Compound; Symmetry; Case; Method; Remark; Result
InB5N4P2; Amm2; -; r2SCAN+D3(BJ); -; "mass density 3.141 g/cc; average nearest-neighbor distance 1.583 Å; lattice parameter a 5.900 Å; unit cell dimension b 2.804 Å; c lattice constant 18.34 Å; mean bond length between the In site and its 2 nearest neighbours 1.992 Å"
Mo2NbS8W; No. 8; under uniaxial strain of -2.4% in the [010] direction; PBE+D3(BJ); doubtful: the average over energy may be far from the value at the Fermi level itself, and can even change the other way; density of states N(E) averaged over approximately E_F ± 0.4 eV 0.245 states/eV per atom